DFT results

HfGeO4 (I-4m2), (100) surface, 3.9 Å film by PET-MAD-S 1.6+D3(BJ) (machine-learned potential) => surface formation energy 1.03 J m⁻²
WNbTe4 (Pmn2_1, No. 31) by DFT-PBE (remark: doubtful: it includes the strain energy of another functional's geometry) => formation energy -0.24 eV atom⁻¹
VMgF5 (C2/c, No. 15) by DFT-r2SCAN => cell length a 8.476 Å, unit-cell edge length b 6.090 Å, cell parameter along the c axis 7.393 Å, ρ_calc 3.309 g cm⁻³, average nearest-neighbour interatomic distance 1.920 Å, β (conventional cell) 116.4 deg
Mn2PAs(010) surface (Pmc2_1, No. 26), d_slab = 5.9 Å by PET-OMat-S (machine-learned potential) => surface formation energy 1.75 J m⁻²
WMoS4 (P-6m2), As substituting for S (next to 3 W), 1 in 16 by r2SCAN+rVV10 => substitutional energy 2.24 eV
ZnAl6SiN8 (Pm), O substituting for N (site 1 of 6), 1 in 16 by DFT-PBE => theoretical largest energy gap near the Fermi level 3.174 eV, theoretical HOMO-LUMO energy gap ΔEHL 0.000 eV
2H-NbS2 (P63/mmc), sheet, 4 layers by DFT (LDA) => near-Fermi-level density of states (DOS, window half-width ≈ 0.2 eV) 0.857 states/eV per atom
titanium hydride, slab model of the (101) surface, ≈8 Å thick, H → Cl substitution at the outermost H sites by revPBE => workfunction 3.63 eV
InNaCs2F6 (Fm-3m, No. 225), Ca_Na defect, substitution level 1/4 by WC => theoretical largest energy gap near the Fermi level 4.840 eV, theoretical HOMO-LUMO energy gap ΔEHL 0.000 eV
SnKCsCl6(110) surface (F-43m, No. 216), d_slab = 14.9 Å by DFT (LDA) => valence band maximum below the vacuum level 7.40 eV
hcp nickel(10-10) surface (P6_3/mmc, No. 194), d_slab = 4.3 Å by DFT-PBE => workfunction 4.99 eV; vs measured: Ni (phase not stated): work function 5.22 eV (one particular crystal face)
Ga3InSe2S2 (P3m1, No. 156), Sb_Se defect (site 1 of 2), substitution level 1/8 by DFT-PBE (remark: doubtful: it includes the strain energy of another functional's geometry) => substitutional energy 2.08 eV